Ni4Sn3Sb (C2/m) | DFT-LDA (remark: doubtful: it includes the strain energy of another functional's geometry) | formation energy per atom -0.22 eV atom⁻¹
tetragonal PdCo2Fe9 (P4/mmm) | GGA-PBEsol | net magnetic moment μ 2.24 Bohr magnetons per atom
monoclinic Zr2HfBa3Sb6 (C2/m) | GGA-PBEsol | ΘD (elastic) 211.3 K
cubic carbon dioxide (CO2) (Pa-3), under an applied pressure of 2 GPa | r²SCAN+D3(BJ) (remark: doubtful) | orientationally averaged effective hole mass (harmonic average) 3.661 m_e
La4CoBiSb (Amm2), +3% uniaxial strain along [100] | r²SCAN+rVV10 | DOS within ~0.2 eV of EF 0.668 states/eV per atom | E_strained − E_unstrained 8.299 meV per atom | uniaxial stress (+ tensile, − compressive) 2.788 GPa
rhombohedral Rh3Pt3Ti2 (R-3m) | r²SCAN | formation energy per atom -0.85 eV atom⁻¹
tetragonal MgMn2Ti (P4/mmm) | MACE-MPA-0 (machine-learned potential) | GH 43.52 GPa | Young's modulus (Voigt–Reuss–Hill average) 111.8 GPa | elastic modulus C11 155.3 GPa | elastic modulus C12 38.88 GPa | elastic modulus C13 73.25 GPa | elastic modulus C33 99.62 GPa
monoclinic Nb2Zr2B3 (C2/m), constrained to the Zr2Nb2C3 lattice | GGA-PBEsol | DOS within ~0.2 eV of EF 0.591 states/eV per atom
monoclinic C10Br8N2 (P2_1/c), under an applied pressure of 2 GPa | r²SCAN+D3(BJ) | average volume per atom 18.3 A^3/atom
monoclinic Al3Pd7 (C2/m), (010) in-plane biaxial strain of -0.8% | r²SCAN+SOC | DOS within ~0.2 eV of EF 0.291 states/eV per atom
tetragonal NiPt6Fe (P4/mmm), (001) in-plane biaxial strain of +3% | r²SCAN | DOS within ~0.4 eV of EF 1.004 states/eV per atom | degree of spin polarisation around EF -22.61 % | highest spin magnetic moment among all atomic sites 3.512 μB
HgSbAs (P3m1) | HSE (remark: doubtful: it relaxed to a cell whose proportions differ from the given one's by over 8%) | formation energy per atom 0.05 eV atom⁻¹
rhombohedral CoMo6 (R-3m), under an applied pressure of 1.5 GPa | PBEsol+DMFT | maximum dynamically screened moment of a d shell in the paramagnetic state 0.988 μB | largest instantaneous d-shell magnetic moment 1.760 μB | QP mass enhancement 1.980
tetragonal Ta5Nb3 (P4/mmm), constrained to the V3Ta5 lattice | r²SCAN-L | 589 nm reflectivity 52.74 % | refractive index n (λ = 589 nm) 2.340 | refractive index n (λ = 193 nm) 1.344 | optical extinction coefficient at a wavelength of 193 nm 3.513
hexagonal CuNiPdY3Si3 (P-6), (0001) in-plane biaxial strain of +2.4% | MS1 | DOS within ~0.2 eV of EF 0.296 states/eV per atom
tetragonal MnTl2SiS4 (I-42m) | r²SCAN | electron effective mass 0.32 m_e
orthorhombic CoFeLa (Imma), constrained to the ScFeCo lattice | GGA-PBEsol | DOS within ~0.2 eV of EF 1.254 states/eV per atom | degree of spin polarisation around EF -52.48 % | highest spin magnetic moment among all atomic sites 1.371 μB
monoclinic Ag3K2CsC6 (C2/m) | evGW@r²SCAN | calculated smallest valence-to-conduction band gap at the same k-point 5.155 eV
trigonal BiRu2O6 (P-31m), (0001) in-plane biaxial strain of +2% | r²SCAN | 589 nm reflectivity 17.76 % | refractive index n (λ = 589 nm) 2.235 | optical extinction coefficient at a wavelength of 589 nm 0.636 | refractive index n (λ = 193 nm) 1.978 | optical extinction coefficient at a wavelength of 193 nm 1.752
tetragonal Sn2RhNiLa (P4/nmm), (001) in-plane biaxial strain of -3% | r²SCAN | average volume per atom 20.3 A^3/atom
orthorhombic Ni3PdCo (Imm2) | GGA-PBEsol | calculated energy band gap 0.00 eV
Ag3Cu2NiBi2 (R3m) | SevenNet-l3i5 (machine-learned potential) | formation energy per atom 0.16 eV atom⁻¹
tetragonal Ni4Te3SO4 (I4mm), ferromagnetic order | GGA-PBEsol | DOS within ~0.4 eV of EF 0.652 states/eV per atom | degree of spin polarisation around EF -12.23 % | highest spin magnetic moment among all atomic sites 0.878 μB
Ba2Ag4InSi3 (P-4m2) | PET-OMAD-S (machine-learned potential) | lowest optical phonon frequency at Γ (imaginary shown as negative) 52.05 cm-1
monoclinic gallium orthoarsenate (GaAsO4) (P2_1/c), constrained to the ScAsO4 lattice | TASK | electron effective mass 0.23 m_e
tetragonal GaZn2AuCa (I4mm) | r²SCAN | elastic modulus C33 106.9 GPa | elastic modulus C44 24.14 GPa | Poisson's ratio (Voigt–Reuss–Hill average) 0.375 | vL (polycrystal) 3.640 km/s | polycrystalline transverse sound velocity 1.630 km/s | ΘD (elastic) 203.7 K
tetragonal Li5NiTi2 (I4/mmm) | MACE-MPA-0 (machine-learned potential) | formation energy per atom 0.21 eV atom⁻¹
trigonal Al2Pt2LaLi (P-3m1) | DFT-LDA | DOS within ~0.2 eV of EF 0.645 states/eV per atom
tetragonal CdPb4S3Se2 (I4/mmm), [001] axis strained uniaxially by +1.2% | GW (G₀W₀@r²SCAN) | calculated energy band gap 0.95 eV
rhombohedral CuCo3Ti2 (R-3m) | AM05 (remark: doubtful: it includes the strain energy of another functional's geometry) | formation energy per atom -0.18 eV atom⁻¹
monoclinic C6H14O5 (C2), under an applied pressure of 3 GPa | DD-r²SCANH | calculated smallest valence-to-conduction band gap at the same k-point 10.11 eV
tetragonal Pd12MnHf3 (P4/mmm) | PBEsol+DMFT | calculated energy band gap 0.00 eV